Relaxed structures from a DFT study of Cr on Nb's site at the 1/2⟨111⟩ screw dislocation in Nb (Im-3m)

They can include metastable forms and reference structures, such as a clean host or a free molecule. Learned potentials proposed many of the starting structures, and made any amorphous part.

The defect in the dipole's cell (CrNb404), relaxed in PBEsol with the first 222 atoms held:
405
Lattice="20.0833 -20.8592 1.4861 20.0833 20.8592 -1.4861 0 0 8.5031" pbc="T T T"
Nb 20.99 17.399 -1.175
Nb 27.617 10.427 -0.593
Nb 15.645 8.146 -0.403
Nb 23.69 12.772 -0.394
Nb 19.699 5.807 -0.261
Nb 19.711 10.424 -0.332
Nb 19.703 15.042 -0.294
Nb 15.62 3.591 -0.241
Nb 6.013 5.881 -0.106
Nb 15.473 -1.025 0.122
Nb 10.142 3.651 0.221
Nb 10.147 8.156 0.206
Nb 4.822 -1.022 0.353
Nb 26.31 12.783 0.428
Nb 14.277 5.873 0.534
Nb 11.457 -8.085 0.644
Nb 11.462 -3.385 0.558
Nb 18.362 8.129 0.621
Nb 22.372 10.425 0.586
Nb 18.365 12.718 0.604
Nb 22.359 15.099 0.624
Nb 8.775 1.329 0.714
Nb 4.669 3.598 0.686
Nb 18.316 3.533 0.764
Nb 7.535 -5.726 0.917
Nb 14.212 1.311 0.86
Nb 8.76 5.883 1.038
Nb 18.024 -5.757 1.225
Nb 3.562 -3.392 1.203
Nb 7.447 -1.036 1.178
Nb 18.022 -15.104 1.255
Nb 22.016 -12.722 1.275
Nb 18.009 -10.43 1.293
Nb 14.088 -3.372 1.294
Nb 12.903 8.155 1.34
Nb 14.072 -8.076 1.438
Nb 25.001 10.426 1.438
Nb 3.401 1.272 1.47
Nb 12.898 3.611 1.486
Nb 17.011 10.423 1.508
Nb 24.991 15.132 1.475
Nb 17.003 5.857 1.586
Nb 21.045 8.102 1.573
Nb 21.047 12.747 1.558
Nb 10.149 -10.432 1.682
Nb 10.148 -5.739 1.67
Nb 10.145 -1.034 1.655
Nb 20.99 17.399 1.659
Nb 16.892 1.268 1.823
Nb 7.389 3.617 1.793
Nb 20.809 -19.681 2.008
Nb 6.207 -3.37 2.03
Nb 16.736 -3.391 2.119
Nb 12.847 -1.041 2.131
Nb 20.678 -15.047 2.173
Nb 20.67 -10.429 2.211
Nb 11.53 5.879 2.225
Nb 27.617 10.427 2.242
Nb 16.691 -12.777 2.273
Nb 24.733 -12.705 2.3
Nb 16.692 -8.084 2.259
Nb 2.158 -1.094 2.29
Nb 12.761 -5.727 2.421
Nb 6.077 1.315 2.434
Nb 15.645 8.146 2.431
Nb 23.69 12.772 2.44
Nb 12.764 -10.432 2.472
Nb 19.711 10.424 2.502
Nb 19.703 15.042 2.541
Nb 11.511 1.324 2.578
Nb 15.62 3.591 2.593
Nb 19.699 5.807 2.573
Nb 8.84 -8.084 2.707
Nb 6.013 5.881 2.729
Nb 8.831 -3.384 2.768
Nb 15.473 -1.025 2.956
Nb 10.147 8.156 3.04
Nb 19.392 -17.403 3.054
Nb 19.336 -8.107 3.14
Nb 10.142 3.651 3.055
Nb 23.371 -14.994 3.162
Nb 19.334 -12.752 3.156
Nb 15.388 -5.726 3.211
Nb 4.822 -1.022 3.187
Nb 15.38 -10.431 3.275
Nb 26.31 12.783 3.262
Nb 27.473 -12.699 3.39
Nb 11.462 -3.385 3.392
Nb 14.277 5.873 3.369
Nb 22.372 10.425 3.42
Nb 18.365 12.718 3.439
Nb 11.457 -8.085 3.478
Nb 8.775 1.329 3.548
Nb 4.669 3.598 3.52
Nb 18.362 8.129 3.456
Nb 22.359 15.099 3.459
Nb 18.316 3.533 3.599
Nb 14.212 1.311 3.694
Nb 7.535 -5.726 3.752
Nb 8.76 5.883 3.872
Nb 22.059 -17.322 4
Nb 3.562 -3.392 4.038
Nb 7.447 -1.036 4.012
Nb 18.022 -15.104 4.089
Nb 22.016 -12.722 4.109
Nb 18.009 -10.43 4.128
Nb 18.024 -5.757 4.059
Nb 14.088 -3.372 4.128
Nb 12.903 8.155 4.175
Nb 14.072 -8.076 4.272
Nb 3.401 1.272 4.305
Nb 12.898 3.611 4.321
Nb 17.011 10.423 4.342
Nb 25.001 10.426 4.272
Nb 24.991 15.132 4.309
Nb 17.003 5.857 4.421
Nb 21.044 8.102 4.407
Nb 21.047 12.747 4.392
Nb 10.149 -10.432 4.517
Nb 10.148 -5.739 4.504
Nb 10.145 -1.034 4.489
Nb 20.99 17.399 4.494
Nb 7.389 3.617 4.627
Nb 16.892 1.268 4.657
Nb 20.809 -19.681 4.843
Nb 6.207 -3.37 4.864
Nb 20.678 -15.047 5.007
Nb 20.67 -10.429 5.046
Nb 16.736 -3.391 4.953
Nb 12.847 -1.041 4.966
Nb 16.691 -12.777 5.107
Nb 24.733 -12.705 5.135
Nb 16.692 -8.084 5.093
Nb 2.158 -1.094 5.124
Nb 11.53 5.879 5.059
Nb 27.617 10.427 5.076
Nb 12.764 -10.432 5.306
Nb 12.761 -5.727 5.255
Nb 6.077 1.315 5.268
Nb 15.645 8.146 5.265
Nb 19.711 10.424 5.336
Nb 23.69 12.772 5.275
Nb 11.511 1.324 5.412
Nb 15.62 3.591 5.428
Nb 19.699 5.807 5.407
Nb 19.703 15.042 5.375
Nb 8.84 -8.084 5.541
Nb 8.831 -3.384 5.602
Nb 6.013 5.881 5.563
Nb 15.473 -1.025 5.79
Nb 19.392 -17.404 5.888
Nb 10.142 3.651 5.89
Nb 10.147 8.156 5.874
Nb 23.371 -14.994 5.996
Nb 19.334 -12.752 5.99
Nb 19.336 -8.107 5.975
Nb 15.388 -5.726 6.045
Nb 4.822 -1.022 6.022
Nb 15.38 -10.431 6.11
Nb 26.31 12.783 6.096
Nb 27.473 -12.699 6.225
Nb 11.462 -3.385 6.226
Nb 14.277 5.873 6.203
Nb 11.457 -8.085 6.313
Nb 18.362 8.129 6.29
Nb 22.372 10.425 6.254
Nb 18.365 12.718 6.273
Nb 22.359 15.099 6.293
Nb 8.775 1.329 6.382
Nb 18.316 3.533 6.433
Nb 4.669 3.598 6.355
Nb 14.212 1.311 6.529
Nb 7.535 -5.726 6.586
Nb 8.76 5.883 6.706
Nb 22.059 -17.322 6.834
Nb 7.447 -1.036 6.847
Nb 18.022 -15.104 6.923
Nb 22.016 -12.722 6.943
Nb 18.024 -5.757 6.894
Nb 3.562 -3.392 6.872
Nb 18.009 -10.43 6.962
Nb 14.088 -3.372 6.962
Nb 12.903 8.155 7.009
Nb 14.072 -8.075 7.106
Nb 3.401 1.272 7.139
Nb 25.001 10.426 7.107
Nb 24.991 15.132 7.143
Nb 12.898 3.611 7.155
Nb 21.045 8.102 7.242
Nb 17.011 10.423 7.177
Nb 21.047 12.747 7.226
Nb 10.148 -5.739 7.339
Nb 10.145 -1.034 7.324
Nb 17.003 5.857 7.255
Nb 10.149 -10.432 7.351
Nb 16.892 1.268 7.491
Nb 7.389 3.617 7.461
Nb 20.809 -19.681 7.677
Nb 6.207 -3.37 7.699
Nb 20.678 -15.047 7.841
Nb 16.736 -3.391 7.787
Nb 12.847 -1.041 7.8
Nb 16.691 -12.777 7.942
Nb 20.67 -10.429 7.88
Nb 16.692 -8.084 7.927
Nb 11.53 5.879 7.894
Nb 24.733 -12.705 7.969
Nb 2.158 -1.094 7.958
Nb 12.764 -10.432 8.14
Nb 12.761 -5.727 8.089
Nb 6.077 1.315 8.103
Nb 11.511 1.324 8.247
Nb 8.84 -8.084 8.375
Nb 8.831 -3.384 8.437
Nb 19.392 -17.403 8.723
Nb 23.371 -14.994 8.831
Nb 19.334 -12.752 8.824
Nb 19.336 -8.107 8.809
Nb 15.38 -10.431 8.944
Nb 15.388 -5.726 8.88
Nb 27.473 -12.699 9.059
Nb 22.059 -17.322 9.669
Nb 11.525 10.43 -0.653
Nb 23.69 8.079 -0.382
Nb 15.646 12.704 -0.421
Nb 34.165 3.358 -0.155
Nb 19.575 1.178 -0.07
Nb 19.572 19.677 -0.127
Nb 30.208 0.957 0.21
Nb 30.231 5.715 0.202
Nb 27.51 -3.565 0.393
Nb 36.978 -1.275 0.413
Nb 26.31 8.069 0.439
Nb 14.277 10.426 0.45
Nb 26.306 3.349 0.564
Nb 32.914 1.024 0.703
Nb 36.816 3.384 0.676
Nb 22.36 5.752 0.651
Nb 18.321 17.318 0.716
Nb 31.619 -5.878 0.852
Nb 22.256 1.086 0.853
Nb 26.182 -1.322 1.032
Nb 18.142 -1.093 1.016
Nb 32.842 5.713 0.955
Nb 22.072 -3.532 1.117
Nb 31.582 -1.349 1.144
Nb 35.709 -3.594 1.198
Nb 28.923 8.072 1.231
Nb 22.021 -8.131 1.26
Nb 28.915 3.349 1.297
Nb 12.907 12.697 1.327
Nb 14.07 -12.791 1.45
Nb 26.105 -10.425 1.431
Nb 26.115 -5.864 1.351
Nb 35.553 1.015 1.529
Nb 24.995 5.72 1.498
Nb 17.006 14.992 1.553
Nb 30.233 -8.152 1.679
Nb 30.24 -3.647 1.688
Nb 24.921 1.019 1.741
Nb 20.994 3.451 1.701
Nb 20.815 -1.181 1.943
Nb 31.54 3.368 1.937
Nb 34.362 -5.879 1.99
Nb 31.539 8.073 2.003
Nb 20.686 -5.811 2.142
Nb 24.774 -3.585 2.131
Nb 28.862 -1.327 2.11
Nb 11.526 10.428 2.181
Nb 24.74 -8.146 2.289
Nb 34.299 -1.316 2.285
Nb 27.617 5.713 2.28
Nb 38.22 1.089 2.426
Nb 15.648 12.703 2.413
Nb 28.855 -10.426 2.537
Nb 28.852 -5.874 2.504
Nb 27.535 1.043 2.536
Nb 23.69 8.079 2.452
Nb 23.65 3.388 2.585
Nb 34.167 3.358 2.678
Nb 19.571 19.677 2.707
Nb 19.574 1.178 2.763
Nb 32.989 -3.613 2.925
Nb 23.495 -1.27 2.891
Nb 19.396 -3.457 3.007
Nb 30.231 5.724 3.035
Nb 23.386 -5.856 3.129
Nb 30.225 1.01 3.052
Nb 15.388 -15.141 3.236
Nb 23.372 -10.424 3.207
Nb 27.495 -3.595 3.246
Nb 36.977 -1.275 3.248
Nb 26.311 8.071 3.274
Nb 14.277 10.426 3.287
Nb 27.48 -8.153 3.381
Nb 26.294 3.368 3.405
Nb 32.924 1.025 3.537
Nb 36.817 3.385 3.51
Nb 22.357 5.752 3.486
Nb 18.319 17.318 3.551
Nb 31.617 -5.881 3.691
Nb 22.249 1.088 3.69
Nb 18.141 -1.093 3.85
Nb 32.845 5.716 3.79
Nb 26.191 -1.314 3.875
Nb 35.708 -3.599 4.032
Nb 22.069 -3.534 3.952
Nb 31.578 -1.338 3.991
Nb 22.022 -8.13 4.095
Nb 28.923 3.375 4.14
Nb 28.925 8.074 4.066
Nb 26.11 -5.869 4.186
Nb 12.907 12.699 4.159
Nb 14.07 -12.791 4.284
Nb 26.105 -10.424 4.267
Nb 24.993 5.722 4.329
Nb 35.551 1.016 4.364
Nb 17.004 14.992 4.388
Nb 30.237 -8.155 4.515
Nb 30.239 -3.635 4.52
Nb 20.991 3.451 4.537
Nb 24.911 1.019 4.579
Nb 34.359 -5.883 4.827
Nb 20.815 -1.182 4.777
Nb 31.548 3.373 4.769
Nb 31.541 8.075 4.838
Nb 20.686 -5.81 4.976
Nb 24.77 -3.58 4.967
Nb 11.526 10.43 5.016
Nb 24.74 -8.145 5.123
Nb 34.295 -1.319 5.115
Nb 27.624 5.713 5.12
Nb 28.874 -1.36 5.156
Nb 15.647 12.703 5.248
Nb 28.857 -5.871 5.339
Nb 38.22 1.089 5.261
Nb 23.691 8.077 5.288
Nb 28.856 -10.425 5.372
Nb 27.527 1.054 5.353
Nb 23.652 3.382 5.424
Nb 34.168 3.362 5.515
Nb 19.571 19.677 5.541
Nb 19.573 1.178 5.599
Nb 23.497 -1.269 5.724
Nb 32.979 -3.608 5.763
Nb 19.394 -3.457 5.842
Nb 30.223 1.009 5.885
Nb 30.237 5.721 5.873
Nb 23.373 -10.424 6.042
Nb 23.387 -5.854 5.965
Nb 15.389 -15.14 6.071
Nb 27.49 -3.605 6.089
Nb 36.975 -1.275 6.083
Nb 26.312 8.066 6.109
Nb 14.278 10.425 6.12
Nb 27.483 -8.149 6.218
Nb 26.302 3.36 6.248
Nb 36.816 3.385 6.344
Nb 22.361 5.749 6.321
Nb 32.92 1.02 6.372
Nb 18.319 17.318 6.385
Nb 31.614 -5.87 6.53
Nb 22.251 1.084 6.525
Nb 32.844 5.717 6.626
Nb 26.221 -1.327 6.728
Nb 18.141 -1.093 6.685
Nb 22.068 -3.532 6.782
Nb 31.562 -1.336 6.834
Nb 22.021 -8.131 6.929
Nb 35.705 -3.595 6.866
Nb 28.926 8.073 6.901
Nb 26.114 -5.865 7.025
Nb 28.924 3.351 6.979
Nb 12.905 12.702 6.993
Nb 14.071 -12.791 7.118
Nb 26.105 -10.423 7.1
Nb 35.548 1.016 7.199
Nb 25 5.712 7.167
Nb 17.006 14.992 7.222
Nb 30.236 -8.15 7.349
Nb 30.202 -3.57 7.368
Nb 24.934 1.012 7.419
Nb 20.993 3.451 7.371
Nb 20.816 -1.182 7.612
Nb 31.541 3.358 7.61
Nb 34.361 -5.879 7.657
Nb 31.54 8.074 7.672
Nb 20.686 -5.81 7.811
Nb 24.765 -3.589 7.799
Cr 28.875 -1.444 7.927
Nb 24.74 -8.144 7.959
Nb 34.29 -1.316 7.95
Nb 27.624 5.709 7.955
Nb 38.22 1.089 8.094
Nb 28.856 -10.425 8.206
Nb 28.857 -5.866 8.171
Nb 27.603 0.919 8.192
Nb 23.658 3.381 8.255
Nb 32.985 -3.61 8.594
Nb 23.502 -1.272 8.553
Nb 19.396 -3.457 8.676
Nb 23.386 -5.857 8.802
Nb 15.387 -15.141 8.906
Nb 23.372 -10.425 8.876
Nb 27.479 -8.15 9.051

The defect in the dipole's cell (CrNb404), relaxed in PBEsol with the first 222 atoms held:
405
Lattice="20.0833 -20.8592 1.4861 20.0833 20.8592 -1.4861 0 0 8.5031" pbc="T T T"
Nb 34.175 3.365 -0.151
Nb 6.013 5.881 -0.106
Nb 15.473 -1.025 0.122
Nb 30.237 1.029 0.224
Nb 10.142 3.651 0.221
Nb 30.234 5.734 0.209
Nb 27.484 -3.616 0.392
Nb 11.457 -8.085 0.644
Nb 11.462 -3.385 0.558
Nb 32.935 1.031 0.701
Nb 8.775 1.329 0.714
Nb 36.821 3.387 0.676
Nb 4.669 3.598 0.686
Nb 26.17 -1.316 1.019
Nb 18.139 -1.093 1.017
Nb 32.847 5.721 0.962
Nb 8.76 5.883 1.038
Nb 22.065 -3.538 1.114
Nb 18.024 -5.757 1.225
Nb 31.607 -1.334 1.165
Nb 7.447 -1.036 1.178
Nb 18.022 -15.104 1.255
Nb 22.016 -12.722 1.275
Nb 18.009 -10.43 1.293
Nb 22.019 -8.134 1.258
Nb 26.105 -5.878 1.344
Nb 14.088 -3.372 1.294
Nb 28.92 3.38 1.321
Nb 26.103 -10.428 1.428
Nb 14.072 -8.076 1.438
Nb 14.071 -12.788 1.451
Nb 35.56 1.017 1.526
Nb 3.401 1.272 1.47
Nb 10.148 -5.739 1.67
Nb 30.24 -3.655 1.658
Nb 10.145 -1.034 1.655
Nb 7.389 3.617 1.793
Nb 20.811 -1.182 1.946
Nb 31.551 3.379 1.945
Nb 20.809 -19.681 2.008
Nb 31.542 8.079 2.007
Nb 20.682 -5.812 2.14
Nb 24.762 -3.595 2.12
Nb 16.736 -3.391 2.119
Nb 28.871 -1.329 2.136
Nb 12.847 -1.041 2.131
Nb 20.678 -15.047 2.173
Nb 20.67 -10.429 2.211
Nb 16.691 -12.777 2.273
Nb 24.733 -12.705 2.3
Nb 24.736 -8.151 2.282
Nb 16.692 -8.084 2.259
Nb 12.761 -5.727 2.421
Nb 38.224 1.089 2.424
Nb 6.077 1.315 2.434
Nb 12.764 -10.432 2.472
Nb 28.852 -5.884 2.488
Nb 27.535 1.036 2.581
Nb 11.511 1.324 2.578
Nb 34.175 3.365 2.683
Nb 6.013 5.881 2.729
Nb 8.831 -3.384 2.768
Nb 23.49 -1.273 2.89
Nb 19.394 -3.457 3.008
Nb 15.473 -1.025 2.956
Nb 30.234 5.734 3.043
Nb 19.392 -17.403 3.054
Nb 19.336 -8.107 3.14
Nb 23.378 -5.862 3.127
Nb 30.237 1.029 3.058
Nb 10.142 3.651 3.055
Nb 15.39 -15.137 3.239
Nb 23.371 -14.994 3.162
Nb 19.334 -12.752 3.156
Nb 23.37 -10.428 3.205
Nb 15.388 -5.726 3.211
Nb 27.484 -3.616 3.227
Nb 15.38 -10.431 3.275
Nb 27.473 -12.699 3.39
Nb 27.478 -8.159 3.373
Nb 11.462 -3.385 3.392
Nb 11.457 -8.085 3.478
Nb 32.935 1.031 3.535
Nb 8.775 1.329 3.548
Nb 36.821 3.387 3.51
Nb 4.669 3.598 3.52
Nb 32.847 5.721 3.796
Nb 22.065 -3.538 3.949
Nb 26.17 -1.316 3.853
Nb 18.139 -1.093 3.851
Nb 8.76 5.883 3.872
Nb 22.059 -17.322 4
Nb 31.607 -1.334 3.999
Nb 7.447 -1.036 4.012
Nb 18.022 -15.104 4.089
Nb 22.016 -12.722 4.109
Nb 18.009 -10.43 4.128
Nb 22.019 -8.134 4.092
Nb 18.024 -5.757 4.059
Nb 14.088 -3.372 4.128
Nb 26.105 -5.878 4.179
Nb 28.92 3.38 4.155
Nb 14.071 -12.788 4.286
Nb 26.103 -10.428 4.262
Nb 14.072 -8.076 4.272
Nb 3.401 1.272 4.305
Nb 35.56 1.017 4.36
Nb 10.148 -5.739 4.504
Nb 30.24 -3.655 4.492
Nb 10.145 -1.034 4.489
Nb 7.389 3.617 4.627
Nb 20.809 -19.681 4.843
Nb 20.811 -1.182 4.78
Nb 31.551 3.379 4.78
Nb 31.542 8.079 4.841
Nb 20.678 -15.047 5.007
Nb 20.67 -10.429 5.046
Nb 20.682 -5.812 4.975
Nb 24.762 -3.596 4.954
Nb 16.736 -3.391 4.953
Nb 28.871 -1.329 4.97
Nb 12.847 -1.041 4.966
Nb 16.691 -12.777 5.107
Nb 24.733 -12.705 5.135
Nb 24.736 -8.151 5.116
Nb 16.692 -8.084 5.093
Nb 12.764 -10.432 5.306
Nb 28.852 -5.884 5.322
Nb 12.761 -5.727 5.255
Nb 38.224 1.089 5.258
Nb 6.077 1.315 5.268
Nb 27.535 1.036 5.416
Nb 11.511 1.324 5.412
Nb 34.175 3.365 5.518
Nb 8.831 -3.384 5.602
Nb 6.013 5.881 5.563
Nb 23.49 -1.273 5.725
Nb 19.394 -3.457 5.843
Nb 15.473 -1.025 5.79
Nb 19.392 -17.404 5.888
Nb 30.237 1.029 5.892
Nb 10.142 3.651 5.89
Nb 30.234 5.734 5.878
Nb 23.371 -14.994 5.996
Nb 19.334 -12.752 5.99
Nb 23.37 -10.427 6.039
Nb 19.336 -8.107 5.975
Nb 23.378 -5.862 5.961
Nb 15.388 -5.726 6.045
Nb 15.39 -15.137 6.073
Nb 15.38 -10.431 6.11
Nb 27.484 -3.616 6.061
Nb 27.473 -12.699 6.225
Nb 27.478 -8.159 6.207
Nb 11.462 -3.385 6.226
Nb 11.457 -8.085 6.313
Nb 36.821 3.387 6.344
Nb 32.935 1.031 6.37
Nb 8.775 1.329 6.382
Nb 4.669 3.598 6.355
Nb 32.847 5.721 6.63
Nb 26.17 -1.316 6.688
Nb 18.139 -1.093 6.686
Nb 8.76 5.883 6.706
Nb 22.059 -17.322 6.834
Nb 22.065 -3.538 6.783
Nb 31.607 -1.334 6.833
Nb 7.447 -1.036 6.847
Nb 18.022 -15.104 6.923
Nb 22.016 -12.722 6.943
Nb 22.019 -8.134 6.926
Nb 18.024 -5.757 6.894
Nb 18.009 -10.43 6.962
Nb 26.105 -5.878 7.013
Nb 14.088 -3.372 6.962
Nb 28.92 3.38 6.99
Nb 14.071 -12.788 7.12
Nb 26.103 -10.428 7.097
Nb 14.072 -8.075 7.106
Nb 3.401 1.272 7.139
Nb 35.56 1.017 7.195
Nb 10.148 -5.739 7.339
Nb 30.24 -3.655 7.327
Nb 10.145 -1.034 7.324
Nb 7.389 3.617 7.461
Nb 20.811 -1.182 7.614
Nb 31.551 3.379 7.614
Nb 20.809 -19.681 7.677
Nb 31.542 8.079 7.675
Nb 20.678 -15.047 7.841
Nb 20.682 -5.812 7.809
Nb 24.762 -3.595 7.789
Nb 16.736 -3.391 7.787
Nb 28.871 -1.329 7.804
Nb 12.847 -1.041 7.8
Nb 16.691 -12.777 7.942
Nb 20.67 -10.429 7.88
Nb 16.692 -8.084 7.927
Nb 24.733 -12.705 7.969
Nb 24.736 -8.151 7.951
Nb 12.764 -10.432 8.14
Nb 12.761 -5.727 8.089
Nb 38.224 1.089 8.092
Nb 6.077 1.315 8.103
Nb 28.852 -5.884 8.157
Nb 11.511 1.324 8.247
Nb 27.535 1.036 8.25
Nb 8.831 -3.384 8.437
Nb 23.49 -1.273 8.559
Nb 19.392 -17.403 8.723
Nb 19.394 -3.457 8.677
Nb 23.371 -14.994 8.831
Nb 19.334 -12.752 8.824
Nb 19.336 -8.107 8.809
Nb 23.378 -5.862 8.795
Nb 15.39 -15.137 8.907
Nb 15.38 -10.431 8.944
Nb 23.37 -10.427 8.874
Nb 15.388 -5.726 8.88
Nb 27.478 -8.159 9.042
Nb 27.473 -12.699 9.059
Nb 22.059 -17.322 9.669
Nb 20.989 17.393 -1.175
Nb 11.531 10.426 -0.659
Nb 27.612 10.428 -0.59
Nb 23.67 8.085 -0.378
Nb 15.66 8.159 -0.402
Nb 15.664 12.687 -0.419
Nb 23.671 12.766 -0.393
Nb 19.703 5.828 -0.259
Nb 19.712 10.424 -0.268
Nb 19.708 15.022 -0.291
Nb 15.623 3.595 -0.238
Nb 19.571 1.182 -0.067
Nb 19.573 19.672 -0.13
Nb 10.149 8.156 0.204
Nb 36.982 -1.281 0.411
Nb 4.821 -1.024 0.352
Nb 26.298 8.076 0.444
Nb 26.299 12.779 0.43
Nb 14.287 5.879 0.536
Nb 14.291 10.424 0.451
Nb 26.291 3.369 0.584
Nb 18.372 8.149 0.628
Nb 22.352 10.425 0.591
Nb 18.376 12.699 0.612
Nb 22.352 15.088 0.625
Nb 22.35 5.765 0.654
Nb 18.324 17.305 0.715
Nb 31.626 -5.89 0.841
Nb 18.319 3.545 0.766
Nb 7.53 -5.728 0.918
Nb 22.241 1.091 0.861
Nb 14.214 1.314 0.861
Nb 35.717 -3.608 1.196
Nb 3.559 -3.396 1.2
Nb 28.92 8.08 1.237
Nb 12.911 8.159 1.336
Nb 12.916 12.69 1.318
Nb 24.983 10.426 1.445
Nb 12.9 3.614 1.488
Nb 24.984 5.726 1.499
Nb 17.077 10.423 1.528
Nb 24.983 15.128 1.471
Nb 17.013 5.874 1.593
Nb 21.006 8.167 1.593
Nb 21.009 12.685 1.579
Nb 17.02 14.972 1.559
Nb 10.145 -10.432 1.684
Nb 30.237 -8.161 1.672
Nb 20.987 3.462 1.701
Nb 20.99 17.39 1.656
Nb 24.907 1.022 1.756
Nb 16.893 1.273 1.825
Nb 34.379 -5.892 1.987
Nb 6.205 -3.373 2.029
Nb 11.535 5.882 2.225
Nb 11.533 10.426 2.177
Nb 27.611 10.427 2.245
Nb 34.307 -1.323 2.28
Nb 2.157 -1.096 2.289
Nb 27.617 5.725 2.293
Nb 15.657 8.154 2.43
Nb 15.661 12.692 2.411
Nb 23.675 12.765 2.439
Nb 28.857 -10.43 2.532
Nb 23.674 8.087 2.453
Cr 19.718 10.424 2.505
Nb 19.703 15.026 2.539
Nb 23.641 3.392 2.591
Nb 15.623 3.596 2.596
Nb 19.699 5.823 2.572
Nb 8.836 -8.084 2.708
Nb 19.573 19.671 2.705
Nb 19.57 1.183 2.767
Nb 32.996 -3.624 2.923
Nb 10.151 8.156 3.038
Nb 36.982 -1.281 3.245
Nb 4.821 -1.024 3.186
Nb 26.3 8.076 3.278
Nb 14.296 10.423 3.278
Nb 26.301 12.778 3.265
Nb 26.291 3.371 3.418
Nb 14.285 5.876 3.372
Nb 18.4 8.199 3.429
Nb 22.291 10.425 3.395
Nb 18.404 12.647 3.412
Nb 22.348 5.769 3.48
Nb 22.35 15.083 3.451
Nb 18.315 3.544 3.602
Nb 18.321 17.306 3.551
Nb 31.627 -5.889 3.676
Nb 22.241 1.092 3.694
Nb 14.213 1.313 3.696
Nb 7.531 -5.729 3.752
Nb 35.717 -3.608 4.031
Nb 3.558 -3.397 4.035
Nb 28.921 8.081 4.07
Nb 12.915 8.159 4.173
Nb 12.919 12.691 4.155
Nb 12.899 3.613 4.322
Nb 24.983 5.73 4.334
Nb 17.031 10.423 4.333
Nb 24.985 10.427 4.269
Nb 24.983 15.124 4.307
Nb 17.011 5.871 4.417
Nb 21.034 8.12 4.399
Nb 21.036 12.731 4.383
Nb 17.018 14.975 4.383
Nb 10.148 -10.432 4.518
Nb 30.239 -8.161 4.506
Nb 20.986 3.465 4.536
Nb 20.988 17.387 4.491
Nb 24.907 1.023 4.59
Nb 16.892 1.271 4.658
Nb 34.377 -5.889 4.823
Nb 6.205 -3.374 4.863
Nb 11.532 10.426 5.011
Nb 34.306 -1.322 5.115
Nb 2.156 -1.097 5.122
Nb 27.617 5.726 5.127
Nb 11.534 5.881 5.06
Nb 27.61 10.428 5.079
Nb 15.668 12.694 5.242
Nb 23.675 8.094 5.285
Nb 15.665 8.153 5.26
Nb 19.711 10.424 5.273
Nb 23.675 12.758 5.271
Nb 28.857 -10.43 5.367
Nb 23.643 3.391 5.426
Nb 15.622 3.595 5.431
Nb 19.695 5.827 5.404
Nb 19.699 15.022 5.371
Nb 8.837 -8.085 5.542
Nb 19.571 19.671 5.539
Nb 19.569 1.183 5.601
Nb 32.995 -3.624 5.757
Nb 10.152 8.157 5.872
Nb 4.821 -1.025 6.02
Nb 36.981 -1.279 6.079
Nb 26.303 8.074 6.11
Nb 14.287 10.424 6.119
Nb 26.304 12.781 6.096
Nb 14.283 5.877 6.203
Nb 26.291 3.371 6.251
Nb 22.354 5.76 6.321
Nb 18.371 8.146 6.291
Nb 22.354 10.425 6.257
Nb 18.375 12.702 6.276
Nb 22.356 15.092 6.292
Nb 18.318 3.541 6.434
Nb 18.324 17.309 6.382
Nb 31.626 -5.889 6.51
Nb 22.24 1.092 6.528
Nb 14.213 1.312 6.53
Nb 7.532 -5.729 6.586
Nb 35.716 -3.607 6.865
Nb 3.56 -3.396 6.869
Nb 28.921 8.08 6.907
Nb 12.911 8.157 7.008
Nb 12.916 12.692 6.99
Nb 24.993 10.426 7.106
Nb 24.986 15.128 7.142
Nb 12.9 3.614 7.158
Nb 24.987 5.726 7.17
Nb 21.035 8.118 7.238
Nb 17.029 10.423 7.174
Nb 21.038 12.732 7.223
Nb 17.015 14.983 7.219
Nb 30.239 -8.161 7.34
Nb 17.008 5.864 7.254
Nb 10.146 -10.432 7.352
Nb 24.907 1.022 7.425
Nb 20.987 3.459 7.373
Nb 16.893 1.273 7.494
Nb 34.375 -5.889 7.654
Nb 6.205 -3.374 7.696
Nb 34.306 -1.322 7.949
Nb 11.534 5.882 7.894
Nb 2.156 -1.097 7.956
Nb 27.616 5.725 7.962
Nb 28.857 -10.43 8.201
Nb 23.642 3.391 8.259
Nb 8.837 -8.084 8.378
Nb 32.996 -3.625 8.592
